First-principles data

At the PET-OMat-S (machine-learned potential) level, Ca2La4Pb2ON [I4/mmm] (on the lattice of Ca2La4Sn2ON) shows a softest optical mode frequency at q = 0 (negative if unstable) of 49.20 cm^-1. At the HSE06 level, intermetallic Zr₅Ru₃ [P4/mmm, No. 123] shows a softest optical mode frequency at q = 0 (negative if unstable) of 65.93 cm^-1. According to GGA-PBEsol, CaCdPH [P6₃mc, No. 186] has a softest optical mode frequency at q = 0 (negative if unstable) of 69.79 cm^-1, an ε∞ (isotropic average) of 8.806 and a n∞ (orientational average) of 2.967. According to r²SCAN, ilmenite-type LiNbO3 [R-3] (+1% biaxial strain in the (11-20) plane) has a softest optical mode frequency at q = 0 (negative if unstable) of 169.8 cm^-1. At the r²SCAN level, Na₂ZnGeCl₆ [R3, No. 146] shows a softest optical mode frequency at q = 0 (negative if unstable) of 43.90 cm^-1, an ε∞ (isotropic average) of 2.866, a n∞ (orientational average) of 1.693 and a birefringence (ne − no) of -0.080. According to r²SCAN, Cs₂HgClBr₃ [Immm, No. 71] (+1% biaxial strain in the (100) plane) has a softest optical mode frequency at q = 0 (negative if unstable) of 30.34 cm^-1, an ε∞ (isotropic average) of 3.338 and a n∞ (orientational average) of 1.827. According to PET-OMAD-S+D3(BJ) (machine-learned potential), BiSb₃Se₆ [Pm, No. 6] has a softest optical mode frequency at q = 0 (negative if unstable) of 49.93 cm^-1. At the GGA-PBEsol level, intermetallic LuCoIn₅ [P4/mmm, No. 123] shows a softest optical mode frequency at q = 0 (negative if unstable) of 72.34 cm^-1, a ρph(300 K) in the ab plane of 11.47 micro-ohm cm, a phonon contribution to the c-axis resistivity at 300 K of 19.71 micro-ohm cm, an electron-phonon coupling parameter of 0.229 and an electron MFP at 300 K of 13.56 nm. At the HSE06 level, the rubidium lithium gallium sulfide RbLiGa₂S₄ [I4̄, No. 82] (+2% biaxial strain in the (100) plane) shows a softest optical mode frequency at q = 0 (negative if unstable) of -36.93 cm^-1. According to r²SCAN, intermetallic Pt₄Ag [I4/m, No. 87] has a softest optical mode frequency at q = 0 (negative if unstable) of 95.07 cm^-1. At the GGA-PBEsol level, BaCaAg2Zn2 [P-3m1] shows a softest optical mode frequency at q = 0 (negative if unstable) of 58.66 cm^-1. At the LDA+U level, the strontium vanadium palladium sulfide SrV₂PdS₈ [P3̄, No. 147] shows a softest optical mode frequency at q = 0 (negative if unstable) of 51.90 cm^-1.